First-principles data

r2SCAN+rVV10 gives strontium-doped ZrO2, monoclinic P21/c polymorph, 3.12% cation-site substitution, 1.56% of O sites vacant as compensation (in-plane lattice fixed to the polar phase's (001) plane at +2% biaxial strain, most stable orientation of this phase, one Zr31SrO63 special quasirandom structure) (remark: not checked against measurements) a mean static k value at fixed strain of 19.7, an εr,⊥ (static, clamped), long axis and twofold axis in the film's plane of 22.1, a ⟨ε∞⟩ of 4.80, a minimum principal value of the static relative permittivity tensor at fixed strain of 16.7, a middle eigenvalue of the static dielectric tensor at fixed strain of 20.3 and a highest principal component of the static clamped-strain permittivity of 22.2.